Computed values

r2SCAN+rVV10 gives PbIBr (space group Pnma) a rms displacement at 298 K (Br, a) of 0.128 Å, a rms displacement at 298 K (Br, b) of 0.147 Å and a rms displacement at 298 K (Br, c) of 0.137 Å.
r2SCAN+U gives K2MnF5·H2O (space group P21/m) a rms displacement at 298 K (F, a) of 0.170 Å, a rms displacement at 298 K (F, b) of 0.153 Å and a rms displacement at 298 K (F, c) of 0.196 Å.
r2SCAN gives Sc4Ge2O (space group I4/mmm) a rms displacement at 298 K (Sc, c) of 0.087 Å, a rms displacement at 298 K (Sc, perpendicular to c) of 0.092 Å, a rms displacement at 298 K (Ge, c) of 0.077 Å, a rms displacement at 298 K (Ge, perpendicular to c) of 0.083 Å, a rms displacement at 298 K (O, c) of 0.169 Å and a rms displacement at 298 K (O, perpendicular to c) of 0.064 Å.
r2SCAN gives CaNiGa2 (space group Cmcm) a rms displacement at 298 K (Ca, a) of 0.103 Å, a rms displacement at 298 K (Ca, b) of 0.092 Å, a rms displacement at 298 K (Ca, c) of 0.099 Å, a rms displacement at 298 K (Ni, a) of 0.079 Å, a rms displacement at 298 K (Ni, b) of 0.093 Å and a rms displacement at 298 K (Ni, c) of 0.086 Å.
r2SCAN predicts that Cu3TaSe2S2 (space group Cmm2) has a rms displacement at 298 K (Se, a) of 0.092 Å, a rms displacement at 298 K (Se, b) of 0.107 Å, a rms displacement at 298 K (Se, c) of 0.101 Å, a rms displacement at 298 K (S, a) of 0.104 Å, a rms displacement at 298 K (S, b) of 0.094 Å and a rms displacement at 298 K (S, c) of 0.100 Å.
r2SCAN+U predicts that Cs2NaCoF6 (space group C2/m) has a rms displacement at 298 K (Cs, a) of 0.123 Å, a rms displacement at 298 K (Cs, b) of 0.125 Å, a rms displacement at 298 K (Cs, c) of 0.135 Å, a rms displacement at 298 K (Na, a) of 0.117 Å, a rms displacement at 298 K (Na, b) of 0.127 Å and a rms displacement at 298 K (Na, c) of 0.112 Å.
r2SCAN+rVV10 predicts that Sb8Se3S9 (space group P-1) has a rms displacement at 298 K (Sb, a) of 0.119 Å, a rms displacement at 298 K (Sb, b) of 0.144 Å, a rms displacement at 298 K (Sb, c) of 0.124 Å, a rms displacement at 298 K (Se, a) of 0.112 Å, a rms displacement at 298 K (Se, b) of 0.115 Å and a rms displacement at 298 K (Se, c) of 0.115 Å.
r2SCAN gives GaAl(BO3)2 (space group R-3) a rms displacement at 298 K (O, c) of 0.069 Å and a rms displacement at 298 K (O, perpendicular to c) of 0.057 Å.
r2SCAN+U predicts that Mg6ZnCoO8 (space group P4/mmm) has a rms displacement at 298 K (O, c) of 0.065 Å and a rms displacement at 298 K (O, perpendicular to c) of 0.065 Å.
r2SCAN+U predicts that BaW2O6 (space group C2/m) has a rms displacement at 298 K (O, a) of 0.108 Å, a rms displacement at 298 K (O, b) of 0.101 Å and a rms displacement at 298 K (O, c) of 0.111 Å.
r2SCAN gives Sr4Zr4O11 (space group Pm) a rms displacement at 298 K (Sr, a) of 0.088 Å, a rms displacement at 298 K (Sr, b) of 0.091 Å, a rms displacement at 298 K (Sr, c) of 0.092 Å, a rms displacement at 298 K (Zr, a) of 0.058 Å, a rms displacement at 298 K (Zr, b) of 0.067 Å and a rms displacement at 298 K (Zr, c) of 0.060 Å.
r2SCAN predicts that MgAu2F8 (space group P21/c) has a rms displacement at 298 K (Mg, a) of 0.097 Å, a rms displacement at 298 K (Mg, b) of 0.126 Å, a rms displacement at 298 K (Mg, c) of 0.100 Å, a rms displacement at 298 K (Au, a) of 0.101 Å, a rms displacement at 298 K (Au, b) of 0.112 Å and a rms displacement at 298 K (Au, c) of 0.100 Å.